Computed values

Compound & Symmetry & System & Functional & Result \\
\hline
In2GaP3 & I-4m2 & -3% biaxial strain in the (110) plane, other dimensions held & PBEsol & average distance from each atom to its closest neighbor 2.410 Å; distance from gallium to the closest atom in its first coordination shell 2.345 Å; longest Ga bond length in the first coordination shell 2.345 Å \\
Sc3InGa2N6 & P3m1, No. 156 & -3.6% biaxial strain in the (0001) plane, other dimensions held & r2SCAN & average distance from each atom to its closest neighbor 2.146 Å; distance from scandium to the closest atom in its first coordination shell 2.169 Å; longest Sc bond length in the first coordination shell 2.188 Å \\
ordered In0.5Al0.5As0.5Sb0.5 & Pmm2, No. 25 & on the lattice of InAlPSb & PBEsol & average distance from each atom to its closest neighbor 2.534 Å; mean distance between the arsenic site and the 4 closest atoms 2.535 Å \\
Ga2Ni2Sn & P4/mbm, No. 127 & on the lattice of Hf2Ni2Sn & PBE & average distance from each atom to its closest neighbor 2.665 Å; mean distance between the gallium site and the 6 closest atoms 2.673 Å \\